{"compound": "gaseous FeF(CO)2", "system": "name: dicarbonylfluoroiron", "method": "binary-encounter-Bethe (BEB) theory on G0W0 levels//ωB97X-D3(BJ)", "remark": "not checked against measurements; a ground state's spin is unsure", "electron-impact ionization rate coefficient (Maxwellian electrons, kT = 2 eV) [m³/s]": 2.7e-16, "electron-impact ionization rate coefficient (Maxwellian electrons, kT = 3 eV) [m³/s]": 1.8e-15, "electron-impact ionization rate coefficient (Maxwellian electrons, kT = 5 eV) [m³/s]": 1.1e-14, "electron-impact ionization rate coefficient (Maxwellian electrons, kT = 10 eV) [m³/s]": 6.2e-14}
{"compound": "gaseous LaH3", "system": "name: lanthanum trihydride", "method": "binary-encounter-Bethe (BEB) theory on G0W0 levels//ωB97X-D3(BJ)", "remark": "not checked against measurements", "electron-impact ionization rate coefficient (Maxwellian electrons, kT = 2 eV) [m³/s]": 8.7e-16, "electron-impact ionization rate coefficient (Maxwellian electrons, kT = 3 eV) [m³/s]": 5.2e-15, "electron-impact ionization rate coefficient (Maxwellian electrons, kT = 5 eV) [m³/s]": 2.4e-14, "electron-impact ionization rate coefficient (Maxwellian electrons, kT = 10 eV) [m³/s]": 9e-14}
{"compound": "gaseous Ta(OEt)2", "system": "name: diethoxotantalum", "method": "binary-encounter-Bethe (BEB) theory on G0W0 levels//ωB97X-D3(BJ)", "remark": "not checked against measurements; a ground state's spin is unsure", "electron-impact ionization rate coefficient (Maxwellian electrons, kT = 2 eV) [m³/s]": 2.1e-15, "electron-impact ionization rate coefficient (Maxwellian electrons, kT = 3 eV) [m³/s]": 9.8e-15, "electron-impact ionization rate coefficient (Maxwellian electrons, kT = 5 eV) [m³/s]": 4.3e-14, "electron-impact ionization rate coefficient (Maxwellian electrons, kT = 10 eV) [m³/s]": 1.8e-13}
{"compound": "gaseous HfCl3(NSi2H6)", "system": "name: trichloro(disilylamido)hafnium", "method": "binary-encounter-Bethe (BEB) theory on G0W0 levels//ωB97X-D3(BJ)", "remark": "not checked against measurements", "electron-impact ionization rate coefficient (Maxwellian electrons, kT = 2 eV) [m³/s]": 4.2e-16, "electron-impact ionization rate coefficient (Maxwellian electrons, kT = 3 eV) [m³/s]": 4.3e-15, "electron-impact ionization rate coefficient (Maxwellian electrons, kT = 5 eV) [m³/s]": 3.2e-14, "electron-impact ionization rate coefficient (Maxwellian electrons, kT = 10 eV) [m³/s]": 1.7e-13}
{"compound": "gaseous MgH(NiPr2)", "system": "name: (diisopropylamido)hydridomagnesium", "method": "binary-encounter-Bethe (BEB) theory on Hartree-Fock orbitals with an ωB97M-V threshold", "remark": "not checked against measurements", "electron-impact ionization rate coefficient (Maxwellian electrons, kT = 2 eV) [m³/s]": 9.1e-16, "electron-impact ionization rate coefficient (Maxwellian electrons, kT = 3 eV) [m³/s]": 5.6e-15, "electron-impact ionization rate coefficient (Maxwellian electrons, kT = 5 eV) [m³/s]": 3.1e-14, "electron-impact ionization rate coefficient (Maxwellian electrons, kT = 10 eV) [m³/s]": 1.5e-13}
{"compound": "gaseous CoCl2(OH)", "system": "name: dichloro(hydroxo)cobalt", "method": "binary-encounter-Bethe (BEB) theory on G0W0 levels//ωB97X-D3(BJ)", "remark": "not checked against measurements", "electron-impact ionization rate coefficient (Maxwellian electrons, kT = 2 eV) [m³/s]": 1.7e-16, "electron-impact ionization rate coefficient (Maxwellian electrons, kT = 3 eV) [m³/s]": 1.7e-15, "electron-impact ionization rate coefficient (Maxwellian electrons, kT = 5 eV) [m³/s]": 1.3e-14, "electron-impact ionization rate coefficient (Maxwellian electrons, kT = 10 eV) [m³/s]": 7.3e-14}
{"compound": "gaseous Mo(NtBu)2H", "system": "name: bis(tert-butylimido)hydridomolybdenum", "method": "binary-encounter-Bethe (BEB) theory on G0W0 levels//ωB97X-D3(BJ)", "remark": "not checked against measurements", "electron-impact ionization rate coefficient (Maxwellian electrons, kT = 2 eV) [m³/s]": 1.2e-15, "electron-impact ionization rate coefficient (Maxwellian electrons, kT = 3 eV) [m³/s]": 8.4e-15, "electron-impact ionization rate coefficient (Maxwellian electrons, kT = 5 eV) [m³/s]": 5e-14, "electron-impact ionization rate coefficient (Maxwellian electrons, kT = 10 eV) [m³/s]": 2.5e-13}
{"compound": "gaseous AlCl(NH2)", "system": "name: amidochloroaluminium", "method": "binary-encounter-Bethe (BEB) theory on G0W0 levels//ωB97X-D3(BJ)", "remark": "not checked against measurements", "electron-impact ionization rate coefficient (Maxwellian electrons, kT = 2 eV) [m³/s]": 3.9e-16, "electron-impact ionization rate coefficient (Maxwellian electrons, kT = 3 eV) [m³/s]": 2.8e-15, "electron-impact ionization rate coefficient (Maxwellian electrons, kT = 5 eV) [m³/s]": 1.6e-14, "electron-impact ionization rate coefficient (Maxwellian electrons, kT = 10 eV) [m³/s]": 7.6e-14}
{"compound": "gaseous TiF4(C2H4)", "system": "name: (ethylene)tetrafluorotitanium", "method": "binary-encounter-Bethe (BEB) theory on G0W0 levels//ωB97X-D3(BJ)", "remark": "not checked against measurements", "electron-impact ionization rate coefficient (Maxwellian electrons, kT = 2 eV) [m³/s]": 8e-17, "electron-impact ionization rate coefficient (Maxwellian electrons, kT = 3 eV) [m³/s]": 9.9e-16, "electron-impact ionization rate coefficient (Maxwellian electrons, kT = 5 eV) [m³/s]": 9.2e-15, "electron-impact ionization rate coefficient (Maxwellian electrons, kT = 10 eV) [m³/s]": 6.4e-14}
{"compound": "gaseous Zn(O2CH)", "system": "name: (formato)zinc", "method": "binary-encounter-Bethe (BEB) theory on G0W0 levels//ωB97X-D3(BJ)", "remark": "not checked against measurements", "electron-impact ionization rate coefficient (Maxwellian electrons, kT = 2 eV) [m³/s]": 2.5e-16, "electron-impact ionization rate coefficient (Maxwellian electrons, kT = 3 eV) [m³/s]": 1.7e-15, "electron-impact ionization rate coefficient (Maxwellian electrons, kT = 5 eV) [m³/s]": 1e-14, "electron-impact ionization rate coefficient (Maxwellian electrons, kT = 10 eV) [m³/s]": 5.1e-14}
{"compound": "gaseous Se(NH2)2", "system": "name: diamidoselenium", "method": "binary-encounter-Bethe (BEB) theory on G0W0 levels//ωB97X-D3(BJ)", "remark": "not checked against measurements", "electron-impact ionization rate coefficient (Maxwellian electrons, kT = 2 eV) [m³/s]": 4.9e-16, "electron-impact ionization rate coefficient (Maxwellian electrons, kT = 3 eV) [m³/s]": 3.3e-15, "electron-impact ionization rate coefficient (Maxwellian electrons, kT = 5 eV) [m³/s]": 1.8e-14, "electron-impact ionization rate coefficient (Maxwellian electrons, kT = 10 eV) [m³/s]": 8e-14}
{"compound": "gaseous MeC≡CMe", "system": "name: 2-butyne", "method": "binary-encounter-Bethe (BEB) theory on G0W0 levels//ωB97X-D3(BJ)", "remark": "not checked against measurements", "electron-impact ionization rate coefficient (Maxwellian electrons, kT = 2 eV) [m³/s]": 2.8e-16, "electron-impact ionization rate coefficient (Maxwellian electrons, kT = 3 eV) [m³/s]": 2.2e-15, "electron-impact ionization rate coefficient (Maxwellian electrons, kT = 5 eV) [m³/s]": 1.4e-14, "electron-impact ionization rate coefficient (Maxwellian electrons, kT = 10 eV) [m³/s]": 7.2e-14}